{"formula": "LuGa2AlS6", "sg": "R3", "xc": "WC", "hole mass (harmonic mean over directions) [m_e]": 1.070}
{"formula": "Cs2TaNbO6", "sg": "Pmm2", "case": "-1.2% biaxial strain in the (001) plane", "xc": "WC", "remark": "doubtful", "hole mass (harmonic mean over directions) [m_e]": 1.553}
{"formula": "LaBiAl2O6", "sg": "Imm2", "xc": "r2SCAN", "hole mass (harmonic mean over directions) [m_e]": 1.399}
{"formula": "K2ZnZrS4", "sg": "#216", "xc": "PBE", "remark": "doubtful", "hole mass (harmonic mean over directions) [m_e]": 1.611}